Calculated properties

molybdenite (MoS<sub>2</sub>) (P6<sub>3</sub>/mmc), (Se<sub>S</sub> + Ti<sub>Mo</sub>) complex, 2H polytype, at the measured lattice, charge -2, atom: Mo with 5 S at 2.39 to 2.40 Å and 1 Se at 2.52 Å, 2.5 Å from the defect; r2SCAN; ground-state Bader charge of Mo 1.17 e; Bader charge difference Δq of Mo (defective minus pristine crystal) -0.07 e